Simulation summary

## molybdenum mononitride (MoN) (I4/mmm)
DFT-PBE results
remark: doubtful: the k-mesh, or the interpolation on it, may be too coarse
average DOS within approximately ±0.2 eV of the Fermi level: 0.457 states/eV per atom

## NbFeS4 (P-6m2), ferromagnetically ordered
r2SCAN+rVV10 results
average DOS within approximately ±0.2 eV of the Fermi level: 0.590 states/eV per atom
degree of spin polarisation around E_F: 11.00 %
highest spin magnetic moment among all atomic sites: 2.212 Bohr magnetons

## V3TaSi3Ge (Pmm2)
DFT-PBE results
average DOS within approximately ±0.2 eV of the Fermi level: 0.649 states/eV per atom

## B2 nickel monoaluminide (Pm-3m), [001] axis strained uniaxially by -1.6%
DFT-PBE results
average DOS within approximately ±0.2 eV of the Fermi level: 0.421 states/eV per atom
mean carrier speed at the Fermi energy: 7.319 10⁵ m/s
strain energy per atom: 0.715 meV per atom
uniaxial tensile stress (negative in compression): -1.377 GPa

## AlMn3Pt4 (Im-3m), keeping the Ni4Mn3Al lattice
optB88-vdW results
average DOS within approximately ±0.2 eV of the Fermi level: 1.030 states/eV per atom
degree of spin polarisation around E_F: -39.96 %
highest spin magnetic moment among all atomic sites: 3.254 Bohr magnetons

## RuTaGe (P4/nmm)
DFT-PBE results
average DOS within approximately ±0.2 eV of the Fermi level: 0.478 states/eV per atom

## Cu3Au-type InPt3
DFT (LDA) results
average DOS within approximately ±0.2 eV of the Fermi level: 0.743 states/eV per atom
mean carrier speed at the Fermi energy: 3.961 10⁵ m/s

## Ta3Zr2C5 (R-3m), -3.6% (0001) biaxial strain
DFT-PBE results
average DOS within approximately ±0.2 eV of the Fermi level: 0.263 states/eV per atom